Simulation summary

compound  space group  theory  shear modulus [GPa]  Young's modulus (Y) [GPa]  Poisson coefficient  ρ_calc [g/cm³]  bulk modulus (K) [GPa]  universal elastic anisotropy index
Cs2Mo3O9(SeO3)  P63, #173  r2SCAN  20.8  54.0  0.30  4.69  35.9  2.0